Simulation summary

CrTiSbO6 [No. 102]
functional: r²SCAN+U
ρ: 5.47 g/cc
energy above the lowest-energy combination of other phases: 2 meV/atom

Th2Zn17-type Y2Fe17
functional: r²SCAN
ρ: 7.17 g/cc
energy above the lowest-energy combination of other phases: 12 meV/atom
atomization energy per atom: 4.60 eV per atom
density of states at the Fermi level: 0.49 per eV per atom
experimental value: Y2Fe17 (Th2Ni17 type, P63/mmc): density = 7.266 g/cm³ (X-ray density)

LaMgAl3 [No. 107]
functional: r²SCAN
ρ: 3.61 g/cc
energy above the lowest-energy combination of other phases: 100 meV/atom
atomization energy per atom: 3.57 eV per atom
density of states at the Fermi level: 0.26 per eV per atom

AgIn3As2Se2 [No. 115]
functional: r²SCAN+rVV10
ρ: 5.66 g/cc
energy above the lowest-energy combination of other phases: 11 meV/atom
atomization energy per atom: 3.25 eV per atom

K2Mn3(HPO3)4 [No. 166]
functional: r²SCAN+U
ρ: 3.10 g/cc
energy above the lowest-energy combination of other phases: -16 meV/atom

CaGe6N8 [No. 44]
functional: r²SCAN
ρ: 4.78 g/cc
energy above the lowest-energy combination of other phases: 44 meV/atom
atomization energy per atom: 4.53 eV per atom

alpha-BaZn2As2
functional: r²SCAN+rVV10
ρ: 6.09 g/cc
energy above the lowest-energy combination of other phases: -121 meV/atom
atomization energy per atom: 3.19 eV per atom

Zr5MnSb2 [No. 140]
functional: r²SCAN
ρ: 7.27 g/cc
energy above the lowest-energy combination of other phases: 4 meV/atom
atomization energy per atom: 5.19 eV per atom
density of states at the Fermi level: 0.62 per eV per atom

NaCu4Se3 [P4/mmm]
functional: r²SCAN
ρ: 5.85 g/cc
energy above the lowest-energy combination of other phases: 36 meV/atom
atomization energy per atom: 3.41 eV per atom
density of states at the Fermi level: 0.36 per eV per atom

Gd2CCl [P63/mmc]
functional: r²SCAN
ρ: 7.41 g/cc
energy above the lowest-energy combination of other phases: -37 meV/atom
atomization energy per atom: 5.52 eV per atom
density of states at the Fermi level: 0.26 per eV per atom

Y4MnGa12 [No. 229]
functional: r²SCAN
ρ: 6.57 g/cc
energy above the lowest-energy combination of other phases: 18 meV/atom
atomization energy per atom: 3.74 eV per atom
density of states at the Fermi level: 0.26 per eV per atom

HfSiS [P4/nmm]
functional: r²SCAN
ρ: 7.94 g/cc
energy above the lowest-energy combination of other phases: -74 meV/atom
atomization energy per atom: 5.92 eV per atom
density of states at the Fermi level: 0.12 per eV per atom

ordered Cd0.25Zn0.75O [No. 156]
functional: r²SCAN
ρ: 6.02 g/cc
energy above the lowest-energy combination of other phases: 56 meV/atom

Sc2Te3 (scandium(III) telluride) [No. 12]
functional: r²SCAN+rVV10
ρ: 5.29 g/cc
energy above the lowest-energy combination of other phases: -49 meV/atom
atomization energy per atom: 4.63 eV per atom
experimental value: Sc2Te3 (hexagonal): density = 5.29 g/cm³ (298 K); Sc2Te3 (phase not stated): cohesive energy = 4.38 eV per atom (heats of formation)

KInSe2 [No. 122]
functional: r²SCAN
ρ: 3.96 g/cc
energy above the lowest-energy combination of other phases: 36 meV/atom
atomization energy per atom: 3.15 eV per atom

In2TiF6 [No. 164]
functional: r²SCAN
ρ: 4.49 g/cc
energy above the lowest-energy combination of other phases: 24 meV/atom
atomization energy per atom: 4.51 eV per atom

zircon-type europium orthovanadate
functional: r²SCAN
ρ: 5.31 g/cc
energy above the lowest-energy combination of other phases: -153 meV/atom
atomization energy per atom: 6.02 eV per atom

1T-titanium diselenide [No. 164]
functional: rev-vdW-DF2
ρ: 5.31 g/cc
energy above the lowest-energy combination of other phases: -32 meV/atom
density of states at the Fermi level: 0.31 per eV per atom
experimental value: density = 5.26 g/cm³ (hexagonal)

HgWO4 (mercury tungstate) [No. 13]
functional: r²SCAN
ρ: 9.47 g/cc
energy above the lowest-energy combination of other phases: 24 meV/atom
atomization energy per atom: 4.98 eV per atom
experimental value: HgWO4 (monoclinic, C2/c): density = 9.212 g/cm³

MgHg2Cd2Te5 [No. 8]
functional: r²SCAN
ρ: 6.11 g/cc
energy above the lowest-energy combination of other phases: 7 meV/atom
atomization energy per atom: 2.12 eV per atom

Sc2AlB6 [Pbam]
functional: r²SCAN
ρ: 3.53 g/cc
energy above the lowest-energy combination of other phases: -35 meV/atom
atomization energy per atom: 6.11 eV per atom
density of states at the Fermi level: 0.16 per eV per atom

ScZr4Te8 [C2/m]
functional: r²SCAN
ρ: 6.11 g/cc
energy above the lowest-energy combination of other phases: -2 meV/atom
atomization energy per atom: 4.61 eV per atom
density of states at the Fermi level: 0.44 per eV per atom

V3Re2Ge [No. 194]
functional: r²SCAN
ρ: 12.24 g/cc
energy above the lowest-energy combination of other phases: 253 meV/atom
atomization energy per atom: 5.65 eV per atom
density of states at the Fermi level: 0.61 per eV per atom

Mg6NiTe2 [No. 189]
functional: r²SCAN+rVV10
ρ: 3.86 g/cc
energy above the lowest-energy combination of other phases: 118 meV/atom
atomization energy per atom: 2.69 eV per atom
density of states at the Fermi level: 0.38 per eV per atom